{"formula": "CdCl2-type NiI2", "xc": "r²SCAN+rVV10", "FM stabilisation energy with both spin configurations on a common structure [meV per magnetic atom]": -11.9, "Δ(E_↑↓ − E_↑↑) per 1% increase in cell volume [meV per magnetic atom]": 1.23, "moment magnitude with parallel spin alignment relative to that with antiparallel alignment": 1.01, "relative volume excess of the ferromagnetic state over the antiparallel spin state [%]": 0.96, "percentage loss of antiferromagnetic stabilisation energy (vs FM) under 1% tensile volumetric strain [%]": 10.4, "AFM stabilization energy relative to FM order at identical geometry [meV per magnetic atom]": 12}
{"formula": "HfC2N4", "sg": "C2/c", "xc": "DFT-PBE", "net magnetic moment μ [μB/atom]": 0.00}
{"formula": "Li3GeBO5", "sg": "P21", "xc": "DFT-PBE", "cell volume per atom [A^3/atom]": 9.3}
{"formula": "Li2LuScO4", "sg": "P21/m", "xc": "DFT (r2SCAN)", "mass density [g/cm^3]": 5.66, "decomposition energy (negative if stable) [meV per atom]": 27, "atomisation energy per atom [eV/atom]": 6.05}
{"formula": "Gd3SiSe2", "sg": "Immm", "xc": "r²SCAN+rVV10", "cell volume per atom [A^3/atom]": 24.9}
{"formula": "PdBe2", "sg": "Fddd", "xc": "DFT (r2SCAN)", "formation energy [eV/atom]": -0.41}
{"formula": "Al5CrO12H6", "sg": "Pm", "xc": "r²SCAN+U", "cell volume per atom [A^3/atom]": 7.2}
{"formula": "HgTl2Br4", "sg": "P21", "xc": "hybrid DFT (HSE06)", "calculated minimum vertical gap between the valence and conduction bands [eV]": 3.11}
{"formula": "RhLiH8", "sg": "I-4", "xc": "r²SCAN+D4", "cell volume per atom [A^3/atom]": 8.5}
{"formula": "VNbTi", "sg": "P4/nmm", "xc": "DFT (r2SCAN)", "formation energy [eV/atom]": 0.04}
{"formula": "Ba3V2O8", "sg": "R-3m", "experimental value": "density 5.14 g/cm³", "xc": "DFT-PBE", "mass density [g/cm^3]": 5.03, "decomposition energy (negative if stable) [meV per atom]": -112, "atomisation energy per atom [eV/atom]": 6.08}
{"formula": "MnC2O4", "sg": "P21/c", "xc": "r²SCAN+U+rVV10", "mass density [g/cm^3]": 3.19, "decomposition energy (negative if stable) [meV per atom]": 94}
{"formula": "BaMn2As2", "sg": "I4/mmm", "xc": "hybrid DFT (HSE06)", "net magnetic moment μ [μB/atom]": 0.00}
{"formula": "BeIn2At4", "sg": "P21", "case": "gap: HSE06, wavelength: 589, thickness: 500", "xc": "an independent-particle absorption spectrum with spin-orbit coupling (PBE, with HSE06's shift)", "calculated absorption onset relative to the band gap with spin–orbit coupling [eV]": 0.20, "spread of the absorption onset energy E_onset between polarisations (with SOC) [eV]": 0.08, "absorption coefficient α at λ = 589 nm (SOC included) [per μm]": 0.67, "maximum theoretical photovoltaic efficiency of a 500 nm thick absorber layer including spin-orbit coupling [%]": 18.6, "SOC-included refractive index at a wavelength of 589 nm": 3.52, "birefringence at 589 nm with SOC": 0.218}
{"formula": "Cs3H3P2O6", "sg": "Cm", "xc": "DFT (r2SCAN)", "mass density [g/cm^3]": 3.51, "atomisation energy per atom [eV/atom]": 4.22}
{"formula": "PdCs2Br4", "sg": "I4/mmm", "xc": "DFT (r2SCAN)", "calculated band gap [eV]": 1.74}
{"formula": "Co3P", "sg": "Cmcm", "xc": "DFT (r2SCAN)", "largest atomic magnetic moment [Bohr magnetons]": 1.71, "net magnetization [T]": 0.73, "absolute value of the spin polarization at E_F [%]": 24, "energy of the lowest non-ferromagnetic order relative to the ferromagnetic state [meV per magnetic atom]": 19.8}
{"formula": "CsCoS2", "sg": "Immm", "xc": "DFT (r2SCAN)", "energy of the lowest non-ferromagnetic order relative to the ferromagnetic state [meV per magnetic atom]": -49}
{"formula": "Ir2ThSi2", "sg": "I4/mmm", "xc": "DFT-PBEsol", "mass density [g/cm^3]": 13.27, "DOS at E_F [per eV per atom]": 0.37}
{"formula": "LiBeCl3", "sg": "C2/m", "xc": "r²SCAN0", "calculated minimum vertical gap between the valence and conduction bands [eV]": 8.61, "mass density [g/cm^3]": 1.84, "decomposition energy (negative if stable) [meV per atom]": 20}
{"formula": "Al2MgGeO6", "sg": "R3", "xc": "DFT (r2SCAN)", "mass density [g/cm^3]": 4.54}
{"formula": "Hf4Y2O5N4", "sg": "C2/m", "xc": "hybrid DFT (HSE06)", "calculated band gap [eV]": 3.62}
{"formula": "Na2TeBr6", "sg": "P-31m", "xc": "HSEsol", "formation energy [eV/atom]": -0.98}
{"formula": "NiAs-type CoSb", "sg": "P63/mmc", "experimental value": "density 8.8 g/cm³", "xc": "DFT (r2SCAN)", "mass density [g/cm^3]": 9.08}